At the CCSD(T)//ωB97X-D3(BJ) level, gaseous MoMe(CO)3 (name: tricarbonyl(methyl)molybdenum) (remark: not checked against measurements) shows a vertical ionization energy of 7.81 eV, an adiabatic ionization energy of 7.21 eV, a vertical electron affinity of 2.60 eV, an adiabatic electron affinity of 3.02 eV and an anion vertical detachment energy of 3.31 eV.

According to B2GP-PLYP-D3(BJ)//ωB97X-D3(BJ), gaseous IF (name: iodine monofluoride) (remark: not checked against measurements) has a vertical ionization energy of 10.40 eV, an adiabatic ionization energy of 10.37 eV, a vertical electron affinity of 1.18 eV, an adiabatic electron affinity of 2.14 eV and an anion vertical detachment energy of 3.12 eV.

According to r2SCAN-D4//ωB97X-D3(BJ), gaseous TaCl4(NEtMe) (name: tetrachloro(ethylmethylamido)tantalum) (remark: not checked against measurements) has a vertical ionization energy of 9.24 eV, a vertical electron affinity of 1.48 eV, an adiabatic electron affinity of 1.78 eV and an anion vertical detachment energy of 2.14 eV.

At the B2GP-PLYP-D3(BJ)//ωB97X-D3(BJ) level, gaseous MoO2FCl (name: chlorofluorodioxomolybdenum) (remark: not checked against measurements; spin-contaminated) shows a vertical ionization energy of 12.76 eV and an adiabatic ionization energy of 12.24 eV.

At the B2GP-PLYP-D3(BJ)//ωB97X-D3(BJ) level, gaseous Mo(CO)(CNMe) (name: carbonyl(methyl isocyanide)molybdenum) (remark: a ground state's spin is unsure) shows a vertical ionization energy of 6.65 eV.

At the PBE0-D3(BJ)//ωB97X-D3(BJ) level, gaseous Rh(hfac) (name: (hexafluoroacetylacetonato)rhodium) (remark: not checked against measurements; a ground state's spin is unsure) shows a vertical ionization energy of 8.59 eV, an adiabatic ionization energy of 8.01 eV, a vertical electron affinity of 1.54 eV and an adiabatic electron affinity of 1.72 eV.

According to r2SCAN-D4//ωB97X-D3(BJ), gaseous PHMe2 (name: dimethylphosphine) (remark: this method's mean absolute error is over its lab check's limit) has a vertical ionization energy of 8.79 eV.

At the B2GP-PLYP-D3(BJ)//ωB97X-D3(BJ) level, gaseous GeEtCl2 (name: dichloro(ethyl)germanium) (remark: not checked against measurements) shows a vertical ionization energy of 8.52 eV, an adiabatic ionization energy of 7.50 eV, a vertical electron affinity of 1.94 eV, an adiabatic electron affinity of 2.80 eV and an anion vertical detachment energy of 3.36 eV.

At the B2GP-PLYP-D3(BJ)//ωB97X-D3(BJ) level, gaseous SiMe3(NHMe) (name: trimethyl(methylamino)silane) (remark: not checked against measurements) shows a vertical ionization energy of 8.55 eV and an adiabatic ionization energy of 8.02 eV.

According to r2SCAN-D4//ωB97X-D3(BJ), gaseous AsN (name: arsenic mononitride) (remark: this method's mean absolute error is over its lab check's limit) has a vertical ionization energy of 11.17 eV.

At the ωB97M-V//ωB97X-D3(BJ) level, gaseous CoMe(CO)2 (name: dicarbonyl(methyl)cobalt) (remark: not checked against measurements; spin-contaminated) shows a vertical ionization energy of 8.17 eV, a vertical electron affinity of 0.78 eV and an anion vertical detachment energy of 1.39 eV.

At the PBE0-D3(BJ)//ωB97X-D3(BJ) level, gaseous Nb(OH)4 (name: tetrahydroxoniobium) (remark: not checked against measurements) shows a vertical ionization energy of 6.95 eV, an adiabatic ionization energy of 5.76 eV, an adiabatic electron affinity of 0.21 eV and an anion vertical detachment energy of 1.07 eV.

At the PBE0-D3(BJ)//ωB97X-D3(BJ) level, gaseous Co(EtCp) (name: (ethylcyclopentadienyl)cobalt) shows a vertical ionization energy of 6.41 eV and an adiabatic ionization energy of 6.40 eV.

At the PBE0-D3(BJ)//ωB97X-D3(BJ) level, gaseous TaCl4(acac) (name: (acetylacetonato)tetrachlorotantalum) (remark: not checked against measurements) shows a vertical ionization energy of 9.42 eV, an adiabatic ionization energy of 8.88 eV, a vertical electron affinity of 2.03 eV, an adiabatic electron affinity of 2.34 eV and an anion vertical detachment energy of 2.65 eV.

According to ωB97M-V//ωB97X-D3(BJ), gaseous CHBr (name: bromomethylene) (remark: a ground state's spin is unsure) has a vertical ionization energy of 9.59 eV and an adiabatic ionization energy of 8.99 eV.

At the ωB97M-V//ωB97X-D3(BJ) level, gaseous SnCl3(OSiMe3) (name: trichloro(trimethylsiloxo)tin) (remark: not checked against measurements) shows a vertical ionization energy of 10.39 eV, an adiabatic ionization energy of 9.32 eV, a vertical electron affinity of 0.86 eV, an adiabatic electron affinity of 2.29 eV and an anion vertical detachment energy of 3.67 eV.

According to ωB97M-V//ωB97X-D3(BJ), gaseous Fe(CO)4(PH3) (name: tetracarbonyl(phosphine)iron) (remark: not checked against measurements; the double hybrid and the other functionals disagree) has a vertical ionization energy of 7.74 eV, an adiabatic ionization energy of 6.77 eV and an adiabatic electron affinity (the anion is in loosely held pieces) of 0.93 eV.

At the ωB97M-V//ωB97X-D3(BJ) level, gaseous MgCl(OtBu) (name: (tert-butoxo)chloromagnesium) (remark: not checked against measurements) shows a vertical ionization energy of 9.53 eV, an adiabatic ionization energy of 8.99 eV, a vertical electron affinity of 0.15 eV, an adiabatic electron affinity of 0.65 eV and an anion vertical detachment energy of 1.49 eV.

At the r2SCAN-D4//ωB97X-D3(BJ) level, gaseous Sn(OH) (name: hydroxotin) (remark: not checked against measurements) shows a vertical ionization energy of 6.97 eV, an adiabatic ionization energy of 6.79 eV, a vertical electron affinity of 0.87 eV, an adiabatic electron affinity of 0.97 eV and an anion vertical detachment energy of 1.02 eV.

At the ωB97M-V//ωB97X-D3(BJ) level, gaseous PMe2 (name: dimethylphosphorus) (remark: not checked against measurements) shows a vertical ionization energy of 7.98 eV, an adiabatic ionization energy of 7.76 eV, a vertical electron affinity of 0.51 eV, an adiabatic electron affinity of 0.60 eV and an anion vertical detachment energy of 0.63 eV.

According to B2GP-PLYP-D3(BJ)//ωB97X-D3(BJ), gaseous RuCl2(CO)4 (name: tetracarbonyldichlororuthenium) (remark: not checked against measurements) has a vertical ionization energy of 9.48 eV, an adiabatic ionization energy of 9.25 eV, a vertical electron affinity of 0.90 eV, an adiabatic electron affinity (the anion is in loosely held pieces) of 1.81 eV and an anion vertical detachment energy (the anion is in loosely held pieces) of 3.36 eV.

According to ωB97M-V//ωB97X-D3(BJ), gaseous SiH2I (name: iodosilyl radical) (remark: not checked against measurements) has a vertical ionization energy of 8.35 eV, a vertical electron affinity of 1.47 eV, an adiabatic electron affinity of 2.26 eV and an anion vertical detachment energy of 2.80 eV.

At the PBE0-D3(BJ)//ωB97X-D3(BJ) level, gaseous IrMeF (name: fluoro(methyl)iridium) (remark: not checked against measurements; a ground state's spin is unsure) shows a vertical ionization energy of 9.04 eV, an adiabatic ionization energy (the cation is rearranged) of 8.59 eV, a vertical electron affinity of 1.55 eV and an anion vertical detachment energy (the anion is rearranged) of 2.41 eV.

According to r2SCAN-D4//ωB97X-D3(BJ), gaseous TeOF3 (name: trifluorooxotellurium) (remark: not checked against measurements) has a vertical ionization energy of 12.11 eV, a vertical electron affinity of 3.53 eV and an anion vertical detachment energy of 5.10 eV.

At the CCSD(T)//ωB97X-D3(BJ) level, gaseous Si(OMe)3 (name: trimethoxosilicon) (remark: not checked against measurements) shows a vertical ionization energy of 7.61 eV, an adiabatic ionization energy of 6.03 eV, a vertical electron affinity of 0.55 eV, an adiabatic electron affinity of 1.43 eV and an anion vertical detachment energy of 2.32 eV.

According to CCSD(T)//ωB97X-D3(BJ), gaseous SiH2(PMe3) (name: dihydrido(trimethylphosphine)silicon) (remark: not checked against measurements) has a vertical ionization energy of 7.36 eV and an adiabatic ionization energy of 6.66 eV.

At the PBE0-D3(BJ)//ωB97X-D3(BJ) level, gaseous BClBr2 (name: dibromochloroborane) shows a vertical ionization energy of 10.45 eV and an adiabatic ionization energy of 10.27 eV.

At the r2SCAN-D4//ωB97X-D3(BJ) level, gaseous TeH(NMe2) (name: (dimethylamido)hydridotellurium) (remark: not checked against measurements) shows a vertical ionization energy of 8.25 eV, an adiabatic ionization energy of 7.28 eV, an adiabatic electron affinity (the anion is in loosely held pieces) of 0.92 eV and an anion vertical detachment energy (the anion is in loosely held pieces) of 2.34 eV.

At the ωB97M-V//ωB97X-D3(BJ) level, gaseous IrI3 (name: iridium triiodide) (remark: not checked against measurements; includes a large, rough spin-orbit shift; a ground state's spin is unsure) shows a vertical ionization energy of 8.40 eV.

At the ωB97M-V//ωB97X-D3(BJ) level, gaseous PO(OH) (name: hydroxooxophosphorus) (remark: not checked against measurements) shows a vertical ionization energy of 11.20 eV, an adiabatic ionization energy of 10.97 eV, an adiabatic electron affinity of 0.24 eV and an anion vertical detachment energy of 0.53 eV.

At the B2GP-PLYP-D3(BJ)//ωB97X-D3(BJ) level, gaseous NbOF (name: fluorooxoniobium) (remark: not checked against measurements) shows a vertical ionization energy of 7.94 eV, an adiabatic ionization energy of 7.92 eV and a vertical electron affinity of 1.13 eV.

At the B2GP-PLYP-D3(BJ)//ωB97X-D3(BJ) level, gaseous GaMe(nBu) (name: butyl(methyl)gallium) (remark: not checked against measurements) shows a vertical ionization energy of 6.62 eV, an adiabatic ionization energy of 5.53 eV, a vertical electron affinity of 0.48 eV, an adiabatic electron affinity of 1.00 eV and an anion vertical detachment energy of 1.29 eV.